First-principles data

Crystal; Space group; Case; Method; Remark; Result
YAlGe; I4/mmm; Zn substituting for Al, 1 in 10; DFT-r2SCAN; -; ΔE_sub -0.04 eV
ZrAuAl2; P4/mmm; neutral Au vacancy (VAu), 32-atom cell, μ_i = μ_i(pure element); PET-OMAD-S (machine-learned potential); -; formation energy E_f 2.20 eV
ZrTi2Mo; P4/mmm; V substituting for Ti, 1 in 16; DFT-HSE06; doubtful: the cells may differ in a second way, such as a distortion that only some of them made, so their differences needn't come from the stated change; ΔE_sub -0.15 eV
La2PdO2(100) slab; I4/mmm; 9.9 Å thick film; DFT-r2SCAN; -; surface energy γ 0.89 J m-2
ordered AlP0.4As0.4Sb0.2(11-20) slab; R3m; 6.0 Å thick film; DFT (LDA); -; electron affinity (EA) 5.14 eV
Na3Ba3SbBi2; P-62m; -; BEEF-vdW; -; average volume per atom 37.8 Å3/atom
ordered YAs0.2Sb0.8; I4/mmm; -; DFT-PBEsol; -; "stiffness matrix element C33 169.0 GPa; stiffness matrix element C44 25.38 GPa; Poisson's ratio ν_H in the Hill approximation 0.254; longitudinal acoustic velocity (polycrystalline average) 4.474 km s⁻¹; speed of sound (shear waves, polycrystal) 2.568 km s⁻¹; θ_D^el 280.8 K"
Ga4Al2N5P; Cm; -; r2SCAN0; -; "calculated widest DOS gap near the Fermi level E_F 1.885 eV; calculated E_gap (HOMO-LUMO) 1.885 eV"
KNa2LaCl6; R3; Pb substituting for Na (site 1 of 2), 1 in 6; DFT-HSE06; doubtful: it includes the strain energy of another functional's geometry; ΔE_sub 3.52 eV
Zn4Si3GeO12; Cm; -; MACE-MPA-0 (machine-learned potential); doubtful: the cell and its end members may not have kept one structure; mixing enthalpy with respect to Ibam ZnSiO3 and Ibam ZnGeO3 6.255 meV per atom
V3RuTe6; R-3; -; DFT-HSE06; not the ground state; average volume per atom 24.3 Å3/atom
ordered In0.875Ga0.125As0.875Sb0.125; Cm; Cd substitutional on In (CdIn) (site 1 of 5), on 1 of 14 sublattice sites; DFT-HSE06; doubtful: it includes the strain energy of another functional's geometry; ΔE_sub 1.01 eV